Calculated properties

r2SCANh run on radium titanium oxide RaTiO3 (Cmcm) finished: formation energy per atom = -3.29 eV atom⁻¹